DFT results

orthorhombic ordered Ba0.5Sr0.5Ge [Pmc21]; r²SCAN; electrons per atom (filled shells, Ba 5p): 6.0; band centre from the Fermi level (filled shells, Ba 5p): -14.04 eV; electrons per atom (filled shells, Ge 4s): 1.6; band centre from the Fermi level (filled shells, Ge 4s): -8.27 eV; electrons per atom (filled shells, Ge 4p): 3.5; band centre from the Fermi level (filled shells, Ge 4p): -2.22 eV